Calculated properties

* interstitial O defect in the near-interface region of an amorphous Al2O3/monolayer MoS2 stack, 2.1 Å from interface 1 inside amorphous Al2O3, coordinated by 1 Al + 1 O in the +2 charge state and by 2 Al + 1 H in the -2 state: HSE06+D3(BJ) (remark: one site in one model; the defect moves or rebonds away from this site; this method missed its lab check) Fermi level at the 0/-2 charge-state crossover, relative to the monolayer MoS2 VBM 1.15 eV, E_CBM(monolayer MoS2) − ε(0/-2) 0.97 eV, (0/-2) charge transition level above the a-Al2O3 VBM 1.79 eV, Ec − E(0/-2), amorphous Al2O3 3.65 eV
* interstitial O defect in the near-interface region of an amorphous HfO2/monolayer MoS2 stack, distance to interface 2 = 3.7 Å, in a-HfO2, local coordination 1 Hf + 1 O at q = +1, 3 Hf at q = -2: HISS (remark: one site in one model; the defect moves or rebonds away from this site; its depth differs with its charge; the same calculation in HSE06 missed its lab check) Fermi level at the 0/-2 charge-state crossover, relative to the monolayer MoS2 VBM 1.40 eV
* substitutional Mo on the Si site near the interface of amorphous SiO2 on monolayer MoS2, distance to interface 2 = 3.1 Å, in a-SiO2, O coordination number 4: HISS (remark: one site in one model; includes a wider rearrangement of the stack; the same calculation in HSE06 missed its lab check) Fermi level at the +1/0 charge-state crossover, relative to the monolayer MoS2 VBM 0.18 eV